Simulation summary

With r²SCAN, we obtain for LaO(O2) in Cmcm a bulk modulus of 98 GPa.